At the r2SCAN+rVV10 level, Ag3BO3 (P63/mmc) shows a plasma energy of 0.93 eV, a root mean square (RMS) electron velocity on the Fermi surface of 2.12 ×10⁵ m/s, a resistivity–mean free path product (ρλ) of 193 ×10⁻¹⁶ Ω m², a minimum plasma energy ħω_p of 0.84 eV, a largest intraband plasma frequency of 0.97 eV and a figure of merit ρλ along the optimal transport axis of 161 ×10⁻¹⁶ Ω m².